ZrPdCuIn (No. 216); r²SCAN; shear modulus μ: 43.7 GPa; Young's modulus of elasticity: 119 GPa; Poisson's ratio ν: 0.36; density ρ: 9.12 g/cm³; K: 141 GPa; universal anisotropy factor A_U: 2.3
Bi5Al3Br12 (No. 167); r²SCAN+rVV10; shear modulus μ: 5.4 GPa; Young's modulus of elasticity: 14.7 GPa; Poisson's ratio ν: 0.37; density ρ: 5.17 g/cm³; K: 19.1 GPa; universal anisotropy factor A_U: 0.80